| formula | symmetry | theory | remark | result |
|---|---|---|---|---|
| ilmenite CdSnO3 | R-3 | r2SCAN | no self-trapped carrier was found | electron self-trapping energy 0.00 eV; electron self-trapping energy at a metal or metalloid site 0.00 eV |
| Sr4Cu2O7 | Cmmm | r2SCAN | - | electron self-trapping energy 0.09 eV; electron polaron level below the CBM 0.61 eV; electron self-trapping energy at a metal or metalloid site 0.09 eV |
| SrBi2Ta2O9 | I4/mmm | r2SCAN | no self-trapped carrier was found | electron self-trapping energy 0.00 eV; electron self-trapping energy at a metal or metalloid site 0.00 eV |
| pyrochlore KNbO3 | - | r2SCAN | - | electron self-trapping energy 0.20 eV; electron polaron level below the CBM 0.78 eV; depth of the small electron polaron state localised on niobium 0.78 eV |
| TiNbSbO6 | Pna21 | r2SCAN | - | electron self-trapping energy 0.29 eV; electron polaron level below the CBM 0.79 eV |
| monoclinic ZrMo2O8 | C2/c, No. 15 | r2SCAN | - | electron self-trapping energy 0.58 eV; electron polaron level below the CBM 1.53 eV |